Calculated properties

| formula | system | theory | remark | minimum segregation energy over all sites, relative to the most stable bulk Ru site (negative if bound) [eV] |
|---|---|---|---|---|
| H at the (10-12)[1-210] symmetric tilt grain boundary in hcp Ru | 1.46 solute atoms per nm² | PBEsol | the same calculation in r2SCAN missed its lab check | -0.11 |